PET-OMAD-S (machine-learned potential) gives BaTiO3 (Amm2) (+1% biaxial strain in the (100) plane) a strain energy per atom of 1.138 meV/atom and a mean biaxial stress (tension positive) of 1.421 GPa.
PW91 gives Ti₃ZrO₈ (Cm) (+3% uniaxial strain along [100], other dimensions held) a strain energy per atom of 6.303 meV/atom and an axial stress under uniaxial loading (tensile positive) of 5.216 GPa.
DFT-PBEsol predicts that rock-salt sodium fluoride (Fm3̄m) (+0.75% biaxial strain in the (111) plane) has a strain energy per atom of 0.401 meV/atom and a mean biaxial stress (tension positive) of 0.682 GPa.
PW91 gives LaLuO₃ (lanthanum lutetium oxide) (P3m1) (+1.5% biaxial strain in the (0001) plane, other dimensions held) a strain energy per atom of 6.472 meV/atom and a mean biaxial stress (tension positive) of 4.819 GPa.
PBE+D3(BJ) predicts that MoWS₂Se₂ (P3m1) (+3% biaxial strain in the (0001) plane) has a strain energy per atom of 24.93 meV/atom and a mean biaxial stress (tension positive) of 6.946 GPa.
CHGNet 0.3.0+D3(BJ) (machine-learned potential) gives Al₄TeSe₂S (P3m1) (-0.75% biaxial strain in the (0001) plane) a strain energy per atom of 0.749 meV/atom and a mean biaxial stress (tension positive) of -0.637 GPa.
DFT-PBE predicts that an ultrathin sheet of Ge₄Te₃S (+0.8% biaxial strain in its plane) has a strain energy per atom of 0.640 meV/atom and an average in-plane stress (tensile positive) of 0.370 N/m.
DFT-PBEsol gives tetragonal lead(II) titanate (P4mm) (+1.6% biaxial strain in the (001) plane, other dimensions held) a strain energy per atom of 6.184 meV/atom and a mean biaxial stress (tension positive) of 5.137 GPa.